According to HSE06, Pd$_{2}$PtSn$_{2}$ (Cmc2$_{1}$) (remark: doubtful: it includes the strain energy of another functional's geometry) has a formation energy from the elements of -0.7 eV/atom.
According to HSE06, substitutional Pb on the Ga site in hexagonal YGaO$_{3}$ (P6$_{3}$cm) (substituted fraction x = 1/6) has a calculated largest eigenvalue gap in the neighborhood of the Fermi level of 1.655 eV, a calculated HOMO-LUMO gap of 0.876 eV, a total magnetic moment per cell of 1 Bohr magnetons and a highest spin moment of any atom of 0.248 Bohr magnetons.